DFT results

[r²SCAN] Y5GeAs4 in I4/m: bulk modulus = 79 GPa
[r2SCAN+rVV10] C12H26N8O10Pt in P-1: bulk modulus = 17 GPa
[r2SCAN+rVV10] barium lanthanum yttrium sulfide Ba3LaYS6 in R-3c: bulk modulus = 50 GPa
[r²SCAN] Ca-Cu-In compound Ca4Cu3In in Pmm2: bulk modulus = 37 GPa
[r2SCAN+U] quadruple perovskite DyCu3Fe4O12: bulk modulus = 212 GPa
[r²SCAN] Zr-Ir-Ga compound Zr2IrGa2 in P4/mnc: bulk modulus = 146 GPa
[r²SCAN] Sc-Mg-Rh compound Sc2Mg2Rh in I4/mmm: bulk modulus = 63 GPa
[r²SCAN] yttrium platinum copper germanide YPtCuGe2 in I-4m2: bulk modulus = 126 GPa
[r2SCAN+rVV10] CrAsSe3 in Pnma: bulk modulus = 34 GPa
[r2SCAN+U] Y2FeSbO7 in Imma: bulk modulus = 188 GPa
[r²SCAN] YP3O9 in Cc: bulk modulus = 35 GPa
[r²SCAN] silver zinc fluoride Ag6Zn3F14 in P3: bulk modulus = 64 GPa